First-principles data

Ga$_{3}$AlN$_{2}$P$_{2}$ in No. 35 was studied in PBEsol+D3(BJ), where its theoretical E$_{g}$ equals 0.00 eV.

Ti$_{4}$SiGe$_{3}$ in No. 8 was studied in r²SCAN+SOC (remark: doubtful: it includes the strain energy of another functional's geometry), where its enthalpy of mixing ΔH$_{mix}$ from the Cmcm end members TiSi and TiGe equals 8.632 meV atom⁻¹.

Ti$_{2}$Cr in No. 63 (-0.5% (001) biaxial strain) was studied in r²SCAN, where its density of states N(E) averaged over approximately E$_{F}$ ± 0.2 eV equals 1.272 states/eV per atom, its total energy per atom referenced to zero strain equals 0.378 meV atom⁻¹ and its avg. in-plane stress (+ = tension) equals -1.087 GPa.

Hg2Zn3Se4Te in R3m (-1% biaxial strain in the (0001) plane) was studied in SevenNet-l3i5+D3(BJ) (machine-learned potential), where its lowest optical-branch frequency at the BZ center (negative for an imaginary mode) equals 17.59 cm^-1.

Within HSE, GaAl4Sb5 in Cm is found to have a B$_{0}$ of 56 GPa.

Within SG4, Pd$_{5}$Ge$_{7}$ in No. 107 is found to have a formation enthalpy of -0.35 eV/atom.

Within r²SCAN, Al$_{8}$PAs$_{5}$Sb$_{2}$ in No. 160 is found to have a lowest optical-branch frequency at the BZ center (negative for an imaginary mode) of 34.96 cm^-1, an orientation-averaged phonon thermal conductivity at 300 K of 35.61 W/m·K, a basal-plane (⊥ c) lattice thermal conductivity at T = 300 K of 43.59 W/m·K, a κ$_{ph}$ ∥ c at 300 K of 19.64 W/m·K and a mean phonon thermal conductivity κ$_{ph}$ at 300 K, excluding phonon-isotope scattering of 35.96 W/m·K.

Within r²SCAN, Mn$_{3}$BiI$_{3}$ in No. 6 (remark: not the ground state; doubtful: it relaxed to a cell whose proportions differ from the given one's by over 8%) is found to have a formation enthalpy of -0.48 eV/atom.